DFT results

- orthorhombic VWB [Pnma]: r2SCAN formation energy -0.53 eV/atom
- orthorhombic LaNbSn₂ [Cmcm]: r2SCAN formation energy -0.34 eV/atom
- monoclinic Y₄InN₅ [C2/m]: r2SCAN formation energy -1.54 eV/atom
- monoclinic CaRuSb₂Te₆ [P2/m]: r2SCAN formation energy -0.51 eV/atom
- triclinic SrCrTiO₆ [P-1]: r2SCAN formation energy -2.77 eV/atom
- triclinic Hg₅GaP₂O [P-1]: r²SCAN+rVV10 formation energy -0.40 eV/atom
- orthorhombic CuSiO₃ [Pmma]: r2SCAN formation energy -2.06 eV/atom
- tetragonal Cs₃Na₂Mn₂F₉ [I4/mmm]: r²SCAN+U formation energy -2.98 eV/atom
- tetragonal TlGaSe₂ [I-4m2]: r²SCAN+rVV10 formation energy -0.63 eV/atom
- YAg3PdO4 [Cmce]: HSE06 formation energy -1.14 eV/atom
- triclinic Ag₃NiNbO₅ [P-1]: r²SCAN+U formation energy -1.40 eV/atom
- orthorhombic CrSbO₄ [Pna2₁]: r²SCAN+U formation energy -1.96 eV/atom
- YAlB4 [Cmmm]: r2SCAN formation energy -0.54 eV/atom
- orthorhombic CaCdSe₂ [Pnma]: r2SCAN formation energy -1.46 eV/atom
- monoclinic Al₄GeC₂ [C2/m]: r2SCAN formation energy -0.01 eV/atom
- orthorhombic Gd₂Mn₂O₇ [Cmc2₁]: r²SCAN+U formation energy -2.76 eV/atom
- triclinic Ge₂MoO₇ [P1]: r2SCAN formation energy -1.84 eV/atom
- Ta8Fe16Zn3Ge5 [P4/mmm]: r2SCAN formation energy -0.07 eV/atom
- trigonal BaNiC [P-3m1]: r2SCAN formation energy -0.04 eV/atom
- monoclinic Ba₂MnF₇ [C2/c]: r²SCAN+U formation energy -3.64 eV/atom
- tetragonal Fe2B [I4/mcm]: r2SCAN formation energy -0.24 eV/atom [experimental value: formation enthalpy -71 kJ/mol]
- rhombohedral CuNbO₃ [R3c]: r²SCAN+U+rVV10 formation energy -2.21 eV/atom
- orthorhombic BiIr₂O₇ [Imma]: r²SCAN+rVV10 formation energy -0.90 eV/atom
- Ni4Pd11ZnSe2 [P4/mmm]: r2SCAN formation energy -0.14 eV/atom